tetragonal CdGaAlSe4 in I-4, no. 82 by r2SCAN+rVV10 -> electron DOS mass mde 0.20 m_0, CB effective density of states at 300 K 2.2e+18 cm⁻³, energy separation to the next conduction band 1.28 eV, effective mass of a hole (m*h) 1.0 m_0, valence-band density-of-states effective mass 2.2 m_0, valence band effective density of states Nv at 300 K 8e+19 cm⁻³
triclinic Ba7Cr(BO3)6 in P-1, no. 2 by r2SCAN+U -> electron DOS mass mde 12 m_0, CB effective density of states at 300 K 1e+21 cm⁻³, energy offset of the next same-spin conduction band 2.43 eV, separation between Ec↑ and Ec↓ 1.91 eV, effective mass of a hole (m*h) 14 m_0, valence-band density-of-states effective mass 10 m_0
cubic Ba6PuO8 in Fm-3m, no. 225 by r²SCAN -> electron DOS mass mde 7.7 m_0, CB effective density of states at 300 K 5.4e+20 cm⁻³, energy offset of the next same-spin conduction band 0.06 eV, valence-band density-of-states effective mass 15 m_0, valence band effective density of states Nv at 300 K 1.5e+21 cm⁻³, energy separation to the next valence band of the same spin 0.25 eV
orthorhombic RbPr2CuS4 in Cmcm, no. 63 by r2SCAN+rVV10 -> electron DOS mass mde 0.82 m_0, CB effective density of states at 300 K 1.9e+19 cm⁻³, energy separation to the next conduction band 0.00 eV, effective mass of a hole (m*h) 1.7 m_0, valence-band density-of-states effective mass 1.9 m_0, valence band effective density of states Nv at 300 K 6.8e+19 cm⁻³
rhombohedral Ca2PbUO6 in R3, no. 146 by r²SCAN -> electron DOS mass mde 41 m_0, CB effective density of states at 300 K 6.5e+21 cm⁻³, energy separation to the next conduction band 0.63 eV, effective mass of a hole (m*h) 3.1 m_0, valence-band density-of-states effective mass 8.0 m_0, valence band effective density of states Nv at 300 K 5.7e+20 cm⁻³
monoclinic Sr2VCl6 in P21/c, no. 14 by r2SCAN+U+rVV10 -> electron DOS mass mde 8.8 m_0, CB effective density of states at 300 K 6.6e+20 cm⁻³, energy offset of the next same-spin conduction band 0.00 eV, separation between Ec↑ and Ec↓ 0.30 eV, effective mass of a hole (m*h) 10 m_0, valence-band density-of-states effective mass 5.2 m_0
monoclinic FeSeO4·H2O in C2/c, no. 15 by r2SCAN+U -> electron DOS mass mde 0.55 m_0, CB effective density of states at 300 K 1e+19 cm⁻³, energy offset of the next same-spin conduction band 1.03 eV, valence-band density-of-states effective mass 35 m_0, valence band effective density of states Nv at 300 K 5.2e+21 cm⁻³, energy separation to the next valence band of the same spin 0.00 eV
CsNi(CN)2Br in I4/mmm by r²SCAN -> electron DOS mass mde 7.5 m_0, CB effective density of states at 300 K 5.2e+20 cm⁻³, energy offset of the next same-spin conduction band 0.55 eV, effective mass of a hole (m*h) 1.5 m_0, valence-band density-of-states effective mass 3.2 m_0, valence band effective density of states Nv at 300 K 1.4e+20 cm⁻³